Calculated properties

## MnFe2Se3 [I-4m2]
DFT (r2SCAN) results
lattice mismatch strain on Fe(001) (best symmetry-preserving match): 0.1 %
smallest commensurate supercell area on Fe(001) with at most 2% strain: 16 Å²
ε_misfit for the best simple lattice match to Fe(001) without symmetry breaking: 0.1 %
misfit strain for the best simple lattice match to Fe(001): 0.1 %

## MnO [Pm-3n]
r²SCAN+U results
lattice mismatch strain on Fe(001) (best symmetry-preserving match): 1.3 %

## CsCo2S2 [I4/mmm]
DFT (r2SCAN) results
lattice mismatch strain on Fe(001) (best symmetry-preserving match): 8.0 %
smallest commensurate supercell area on Fe(001) with at most 2% strain: 131 Å²
misfit strain for the best simple lattice match to Fe(001): 8.0 %

## Ba2TcO4 [I4/mmm]
DFT (r2SCAN) results
lattice mismatch strain on Fe(001) (best symmetry-preserving match): 0.7 %
smallest commensurate supercell area on Fe(001) with at most 2% strain: 16 Å²
ε_misfit for the best simple lattice match to Fe(001) without symmetry breaking: 0.7 %
misfit strain for the best simple lattice match to Fe(001): 0.7 %

## Nd2Cr9O10 [P-42m]
DFT (r2SCAN) results
lattice mismatch strain on Fe(001) (best symmetry-preserving match): 1.1 %
smallest commensurate supercell area on Fe(001) with at most 2% strain: 16 Å²
ε_misfit for the best simple lattice match to Fe(001) without symmetry breaking: 1.1 %
misfit strain for the best simple lattice match to Fe(001): 1.1 %

## Mn3SiH [P4mm]
DFT (r2SCAN) results
lattice mismatch strain on Fe(001) (best symmetry-preserving match): 11.3 %
smallest commensurate supercell area on Fe(001) with at most 2% strain: 66 Å²
ε_misfit for the best simple lattice match to Fe(001) without symmetry breaking: 11.3 %
misfit strain for the best simple lattice match to Fe(001): 6.1 %

## RbFe2F6 [P42/mmc]
r²SCAN+U results
lattice mismatch strain on Fe(001) (best symmetry-preserving match): 0.5 %

## Mg2NiCo2Se5 [P-4m2]
DFT (r2SCAN) results
lattice mismatch strain on Fe(001) (best symmetry-preserving match): 0.2 %
smallest commensurate supercell area on Fe(001) with at most 2% strain: 16 Å²
misfit strain for the best simple lattice match to Fe(001): 0.2 %

## LiFe2F6 [P42nm]
r²SCAN+U results
lattice mismatch strain on Fe(001) (best symmetry-preserving match): 13.1 %

## LaMnSiF [P4/mmm]
DFT (r2SCAN) results
lattice mismatch strain on Fe(001) (best symmetry-preserving match): 1.4 %
smallest commensurate supercell area on Fe(001) with at most 2% strain: 16 Å²
ε_misfit for the best simple lattice match to Fe(001) without symmetry breaking: 1.4 %
misfit strain for the best simple lattice match to Fe(001): 1.4 %